Y6AlTe2 (P-62m), (10-10) facet, 21.3 Å film
functional: DFT (r2SCAN)
work function: 3.10 eV

CaRhP (I41md), (100) facet, 8.2 Å film
functional: r2SCAN+SOC
work function: 3.25 eV

Ti4Mo (P21/m), (100) surface, 8.9 Å film
functional: HISS
work function: 3.86 eV

Pd8Au3, (100) film, about 8 Å thick ({510} on the underlying cubic axes), with Pt for the outermost Pd
functional: HSEsol
work function: 5.35 eV

BaRh2Zn (R-3m), (11-20) facet, 11.1 Å film
functional: DFT (r2SCAN)
work function: 3.25 eV

Mg3RhPt2In3 (P-62m), (10-10) facet, 6.7 Å film
functional: DFT (r2SCAN)
work function: 4.18 eV

ScRhCoIn (F-43m), (110) facet, 6.6 Å film
functional: r2SCAN+rVV10
work function: 4.22 eV

Ti8Si (I4/mmm), (100) facet, 4.3 Å film
functional: DFT (PBEsol)
work function: 3.55 eV

AgAuCuSn, (010) film, about 9 Å thick (on the ordered crystal's own axes), with In for the outermost Ag
functional: DFT (r2SCAN)
work function: 4.16 eV

SrHfPt (P4/nmm), (100) facet, 9.3 Å film
functional: DFT (r2SCAN)
work function: 3.07 eV

BaFe2Si2 (I4/mmm), (100) surface, 8.1 Å film
functional: DFT (LDA)
work function: 3.19 eV

ZrS (P4/nmm), (100) facet, 12.5 Å film
functional: r2SCAN+SOC
work function: 3.21 eV